Q: What does r2SCAN+rVV10 give for F-43m GaAs(110) on P-3m1 CaMg2As2(10-11)?
A: The ideal work of separation is 0.445 J m-2, the shortest interatomic distance across the interface is 2.61 Å and the interface dipole is 1.11 eV.

Task: estimate the r2SCAN+rVV10 with HSE06 band edges result for Cmcm ZrSi(001) on P63mc AlN(10-10) (remark: this method failed a lab check: a barrier's change between two metals on one substrate).
Answer: Schottky barrier height for electrons 2.29 eV and Schottky barrier height for holes 3.36 eV

Q: What does r2SCAN+rVV10 give for the Fm-3m CsF (100)/Imma Zn2SnO4 (001) [spinel (100)] interface?
A: The ideal work of separation is 1.08 J m-2 and the shortest interatomic distance across the interface is 2.00 Å.

Q: What does r2SCAN+rVV10 with HSE06 band edges give for a Pbam Y4C5 (010)/Fm-3m Na2O (110) stack (remark: this method failed a lab check: a barrier's change between two metals on one substrate)?
A: The Schottky barrier height for electrons is 0.661 eV and the Schottky barrier height for holes is 2.93 eV.

When SrLa2Al2O7 (I4/mmm) is measured, the shear modulus is 100 GPa.
Q: What does DFT (r2SCAN) give for Ruddlesden-Popper SrLa2Al2O7 [I4/mmm]?
A: The G-modulus is 97 GPa and the Young's modulus E is 247 GPa.

Task: estimate the r2SCAN+rVV10 with HSE06 band edges result for PtTe2 on PtSeTe (remark: this method failed a lab check: barrier for holes).
Answer: valence band lineup (PtSeTe measured from PtTe2) -0.292 eV

Q: What does r2SCAN+rVV10 with HSE06 band edges give for a R-3c Al2O3 (01-12)/Fm-3m PbTe (111) heterostructure, lattice match 2?
A: The valence band lineup (Al2O3 measured from PbTe) is -3.69 eV and the conduction band lineup (Al2O3 measured from PbTe) is 4.12 eV.

Task: estimate the DFT (LDA) result for Nb2CS MAX phase.
Answer: E_form -1.0 eV atom⁻¹

Q: What does r2SCAN+rVV10 give for the P42/mnm CoGa3 (111)/P-3m1 TiS2 (0001) interface?
A: The shortest interatomic distance across the interface is 2.18 Å and the interface dipole is -1.24 eV.

Task: estimate the r2SCAN+rVV10 result for the Fd-3m Ge (110)/Pmc21 ScAlN2 (010) [wurtzite (10-10)] interface, lattice match 2.
Answer: ideal work of separation 1.67 J m-2, shortest interatomic distance across the interface 1.93 Å and interface dipole 2.08 eV

Q: What does r2SCAN+rVV10 give for CuSn2As3 [Cc]?
A: The E_form is -0.1 eV atom⁻¹.

Task: estimate the r2SCAN+rVV10 result for the P63/mmc BN (0001)/Fm-3m CeO2 (111) interface.
Answer: ideal work of separation 0.377 J m-2, shortest interatomic distance across the interface 1.55 Å and interface dipole 0.739 eV

Q: What does DFT (r2SCAN) give for the tetragonal Er2RuIr (103) surface [P4/mmm]?
A: The work function φ is 3.6 eV.

Task: estimate the r2SCAN+rVV10 result for the P21/c MoO2 (10-1)/F-43m ZnTe (110) interface (remark: this method failed a lab check: work of separation).
Answer: ideal work of separation 0.496 J m-2

Task: estimate the r2SCAN+rVV10 result for Fm-3m NaF(100) on Pm-3m Ca3PN(100), fit 3.
Answer: ideal work of separation 0.546 J m-2, shortest interatomic distance across the interface 2.33 Å and interface dipole -0.677 eV

Task: estimate the r2SCAN+rVV10 result for F-43m InAs(111)A on R-3 ZnGeO3(0001).
Answer: ideal work of separation 0.868 J m-2, shortest interatomic distance across the interface 2.40 Å and interface dipole 0.141 eV